Simulation summary

Formula; Case; Functional; Remark; Result
In-Ga-Zn oxide (amorphous, 1:4:1 metal atomic ratio); O atom (bonded to 2 Ga and 1 Zn at 1.82 to 1.93 Å), quenched, defect-free, sample ID 8; LAK on r2SCAN geometries; "such values missed their lab check; a learned potential made the glass"; ¹⁷O QCC (C_Q) 4.09 MHz
rutile SnO2; complex of substitutional gallium on the tin site and substitutional zinc on the tin site, charge -2, spin 1/2, about Cs symmetry, nucleus: O with 1 Ga at 2.09 Å, 1 Sn at 2.14 Å and 1 Zn at 2.29 Å, with the most spin; HSE06; -; "isotropic ¹⁷O hyperfine constant A_iso -50.9 MHz; A_dip(¹⁷O) (A∥ = A_iso + 2A_dip) -135 MHz; ¹⁷O C_Q -14.3 MHz; quadrupole asymmetry parameter 0.38; integrated spin magnetization in the atom's Voronoi volume 0.937 electrons; atomic s spin population ρ_s (PAW sphere) 0.013 electrons"
Si0.5Ge0.5(100)-p(2×2) (clean, asymmetric-dimer model); "Sn atom (in C6H18N3Sn; bonded to 3 N, and to Ge of the surface) of reacted Sn(NMe2)4 (split into C6H18N3Sn (on Ge and Si) and C2H6N (on Si)), 0.82 nm⁻² coverage"; PBEsol ΔSCF on r2SCAN+rVV10 geometries; "its lab check passed, but had no case like this; one random arrangement of the alloy; its calibration, in a metal, may not carry over; other products may be lower"; Sn 3d5/2 core ionization energy (relative to the vacuum level of the surface with no adsorbate, calibrated using one experimental peak) 491.03 eV
the reaction Ni(EtCp)2(g) + 1/3 Si3H8(g) → NiSi(s) + 2 cyclo[C(CHCH3)CHCHCHCH](g) + 7/3 H2(g); -; rev-vdW-DF2; this method missed its lab check, putting depositions too far uphill; "electronic energy change of the reaction, ΔE 0.17 eV; Gibbs free energy change at 200 °C for gaseous reactants and products each at 1 bar -2.00 eV; Gibbs free energy change at 300 °C for gaseous reactants and products each at 1 bar -2.38 eV; Gibbs free energy change at 400 °C for gaseous reactants and products each at 1 bar -2.77 eV"